DFT results

Mg4TaPN6 in Cm; GGA-PBEsol; hole mass (harmonic mean over directions) 1.649 m_e; shear modulus (Hill average) 64.18 GPa; Young's modulus (Hill average) 166.8 GPa; Poisson's ratio (Hill average) 0.299; longitudinal speed of sound in a polycrystal 7.051 km/s
Cd2Zn6S5Se3 in P3m1; LMBJ; mean electron mass 0.29 electron masses
VNbCN in R-3m; SevenNet-l3i5 (machine-learned potential); volume 10.0 Å³ per atom
Pd₄Ti in I4/m, lattice parameters set to TiCu₄ values; HSE; density of states within about 0.2 eV of the Fermi level 0.609 states/eV per atom
SnAuIn in I4/mmm; DFT-LDA; density of states within about 0.2 eV of the Fermi level 0.420 states/eV per atom
InAl3SbAs3 in P3m1, +3% biaxial strain in the (10-10) plane; PET-OMat-S (machine-learned potential); lowest optical phonon at the zone centre (negative if imaginary) 34.48 cm⁻¹
La₄MgCa₅ in P2/m; HSE; calculated band gap 0.00 eV
Zr₂BaAs₂ in I4/mmm; GGA-PBEsol; elastic constant C33 76.99 GPa; elastic constant C44 37.05 GPa; Drude plasma energy (mean over directions) 3.600 eV; Drude plasma energy (in the basal plane) 3.789 eV; Drude plasma energy (along c) 3.188 eV; resistivity times mean free path, ρλ (mean over directions) 15.39 10⁻¹⁶ Ω m²
α-oxygen, at 3 GPa; HSE06+D3(BJ); volume 13.8 Å³ per atom
ordered Na₀.₅Li₀.₅AuPbTe₂ in P2, under uniaxial strain of -3% in the [100] direction, other dimensions fixed; r²SCAN; energy relative to the unstrained cell 4.103 meV/atom; uniaxial stress, positive in tension -1.411 GPa
Pb₅SnSi₂ in I4̄; SOGGA; density of states within about 0.4 eV of the Fermi level 0.210 states/eV per atom
Bi₃AsSe₆ in R3m, -1% isotropic strain within the (0001) plane; HSE06+D3(BJ); calculated smallest direct gap 0.618 eV